Calculated properties

Crystal & Space group & Case & Theory & Result \\
\hline
GeSi2 & P1 & In_Ge (site 4 of 4), 1 in 12 & DFT-PBEsol & length of lattice vector a 3.909 angstrom; unit-cell edge length b 7.828 angstrom; unit-cell edge length c 8.760 angstrom; average nearest-neighbor distance at the 4-coordinate dopant site 2.538 angstrom; lattice volume change on a per-atom basis 1.129 % \\
ordered Hf0.5Ti0.5N & P4/mmm & C_N (next to 4 Hf and 2 Ti), 1 in 16 & DFT-PBE & length of lattice vector a 3.134 angstrom; unit-cell edge length c 4.416 angstrom; average nearest-neighbor distance at the 6-coordinate dopant site 2.191 angstrom; lattice volume change on a per-atom basis 0.469 % \\
SnSi5C3Ge3 & P1 & Sb_Ge (site 1 of 3), 1 in 6 & DFT (r2SCAN) & length of lattice vector a 3.600 angstrom; unit-cell edge length b 6.252 angstrom; unit-cell edge length c 9.553 angstrom; average nearest-neighbor distance at the 4-coordinate dopant site 2.493 angstrom; lattice volume change on a per-atom basis 2.366 % \\
ordered In0.5Al0.5Sb & P-4m2 & Sn_Sb, under -2.25% of biaxial strain in the (001) plane, 6.25% Sn & DFT-PBEsol & length of lattice vector a 4.372 angstrom; unit-cell edge length c 6.526 angstrom; average nearest-neighbor distance at the 4-coordinate dopant site 2.692 angstrom; lattice volume change on a per-atom basis 0.493 % \\
ordered PbSe0.5Te0.5 & R-3m & As_Se, 1 in 7 & DFT-PBE & length of lattice vector a 4.502 angstrom; unit-cell edge length c 22.20 angstrom; average nearest-neighbor distance at the 6-coordinate dopant site 3.025 angstrom; lattice volume change on a per-atom basis -1.089 % \\
TaWO4 & Cmmm & Cl substituting for O (next to 2 Ta and 1 W), 1 in 16 & DFT (r2SCAN) & length of lattice vector a 7.215 angstrom; unit-cell edge length b 7.007 angstrom; unit-cell edge length c 2.827 angstrom; average nearest-neighbor distance at the 3-coordinate dopant site 2.358 angstrom; lattice volume change on a per-atom basis 4.064 % \\
Co3Ni & P4/mmm & - & DFT-PBEsol & length of lattice vector a 2.439 angstrom; unit-cell edge length c 6.968 angstrom; mass density 9.437 g/cc; mean nearest-neighbour (NN) spacing 2.439 angstrom; min. internuclear distance 2.439 angstrom \\
ordered CdS0.5Se0.5 & P3m1 & Ga_Cd (next to 1 S and 3 Se), 1 in 18 & DFT-PBEsol & length of lattice vector a 4.212 angstrom; unit-cell edge length c 6.895 angstrom; average nearest-neighbor distance at the 4-coordinate dopant site 2.433 angstrom; lattice volume change on a per-atom basis -0.197 % \\